Computed values

With r2SCAN+rVV10 with HSE06 band edges, we obtain for the WTeSe/BiOBr vdW heterojunction (remark: this method failed a lab check: barrier for holes) a hole barrier from the lower sheet into the upper of -2.521 eV.

With r2SCAN+rVV10 with HSE06 band edges, we obtain for fcc Rh (110) on skutterudite CoSb3 (110) (remark: this method failed a lab check: a barrier's change between two metals on one substrate) an electron barrier of 0.60 eV and a hole barrier of 0.20 eV.

With r2SCAN+rVV10, we obtain for P-3m1 PtS2(0001) on P-31m SrSb2O6(11-20) a work of separation of 0.35 J/m², a shortest distance across of 2.84 Å and an interface dipole of -0.19 eV.

With r2SCAN+rVV10, we obtain for hexagonal AlN (11-20)/rhombohedral KDyS2 (10-14) a work of separation of 0.87 J/m², a shortest distance across of 2.33 Å and an interface dipole of 0.83 eV.

With DFT-r2SCAN, we obtain for As_Ge substitutional impurity at the NiGe(212)∥Ge(001) interface (0.78×10¹⁴ atoms/cm²) (remark: the Fermi level reaches a band edge; an idealized interface; this method failed its lab check) a shift of the electron barrier (doped less clean) of -0.05 eV.

Calculations on rhombohedral IrF3 (01-12)/α-B6O (01-12) with r2SCAN+rVV10 yield a work of separation of 2.91 J/m², a shortest distance across of 1.43 Å and an interface dipole of 1.38 eV.

With r2SCAN+rVV10, we obtain for tetragonal Sr4P2O (001)/cubic Ge (111) a work of separation of 1.11 J/m², a shortest distance across of 2.50 Å and an interface dipole of -2.20 eV.

With DFT-r2SCAN, we obtain for Ge in place of Si at the interface of CoSi2(111) on Si(111), type B (1.95×10¹⁴ per cm²) (remark: an idealized interface; this method failed its lab check) an electron barrier of 0.51 eV and a hole barrier of 0.27 eV.